{"compound": "NbMo5Pt2", "space_group": "P-4m2, #115", "system": "point defect Pd_Pt, substitution level 1/8", "method": "rev-vdW-DF2", "mean density of states in a window of roughly ±0.4 eV centred on E_F [states/eV per atom]": 1.058}
{"compound": "La2AuZn4Al3", "space_group": "P-4m2, #115", "system": "point defect Si_Al (5-fold site), substitution level 1/12", "method": "PBEsol", "mean density of states in a window of roughly ±0.4 eV centred on E_F [states/eV per atom]": 0.465}
{"compound": "Cr2Pd9Sb", "space_group": "P4/mmm", "system": "neutral Pd vacancy (site 2 of 4), 24-atom cell", "method": "r²SCAN", "mean density of states in a window of roughly ±0.4 eV centred on E_F [states/eV per atom]": 0.848, "spin polarization near E_F [%]": 42.76, "net spin magnetization integrated over the cell [Bohr magnetons]": 13.61, "maximum atom-resolved spin moment [Bohr magnetons]": 3.549}
{"compound": "LaAuGa5", "space_group": "P4/mmm, #123", "system": "point defect Vac_Au×, 28-atom host supercell", "method": "WC", "mean density of states in a window of roughly ±0.4 eV centred on E_F [states/eV per atom]": 0.437}
{"compound": "CuO", "space_group": "P42/mmc", "system": "Bi substituting for Cu, 1 in 16", "method": "PBEsol", "mean density of states in a window of roughly ±0.4 eV centred on E_F [states/eV per atom]": 0.549}
{"compound": "ordered Sr0.5Ca2.5Mg2", "space_group": "P4/mmm, #123", "system": "point defect Zr_Ca (site 2 of 3), substitution level 1/20", "method": "PBEsol", "mean density of states in a window of roughly ±0.4 eV centred on E_F [states/eV per atom]": 0.983}
{"compound": "Sc9Al3O2", "space_group": "P-3m1, #164", "system": "point defect Zn_Al (site 1 of 2), substitution level 1/6", "method": "LDA", "mean density of states in a window of roughly ±0.4 eV centred on E_F [states/eV per atom]": 0.841}
{"compound": "La2Ir4Sn3Sb", "space_group": "P-4m2, #115", "system": "point defect Vac_Sn× (4-fold site), 30-atom host supercell", "method": "r²SCAN", "mean density of states in a window of roughly ±0.4 eV centred on E_F [states/eV per atom]": 0.515}
{"compound": "Mo2CSi", "space_group": "P-6m2, #187", "method": "HSEsol", "mean density of states in a window of roughly ±0.4 eV centred on E_F [states/eV per atom]": 0.338}
{"compound": "Sn2GeSe4", "space_group": "C2/m, #12", "method": "AM05", "mean density of states in a window of roughly ±0.4 eV centred on E_F [states/eV per atom]": 0.348}
{"compound": "La2RuZn3", "space_group": "R-3m, #166", "method": "BEEF-vdW", "mean density of states in a window of roughly ±0.4 eV centred on E_F [states/eV per atom]": 0.807}
{"compound": "NiCu2Si", "space_group": "I-4m2", "system": "neutral Cu-on-Ni antisite, 32-atom cell", "method": "r2SCAN+rVV10", "mean density of states in a window of roughly ±0.4 eV centred on E_F [states/eV per atom]": 0.378}